| Crystal | Case | Theory | Remark | Intrinsic coercive field from max. dE/dP along the path, forward switching [MV/cm] | Intrinsic Ec from the steepest slope of the path (backward) [MV/cm] |
|---|---|---|---|---|---|
| polar orthorhombic (Pca21) Hf0.5Zr0.5O2 with Ce on 6.25% of the cation sites | (001) film with εxx = εyy = +2% in the film plane, one Hf15Zr15Ce2O64 SQS supercell, homogeneous reversal, former spacer layers carrying the polarization afterwards and former polar layers acting as spacers | r²SCAN+rVV10 | this method missed its lab check; the path passes a structure below both polar states; real films switch at far lower fields | 20.1 | 21.7 |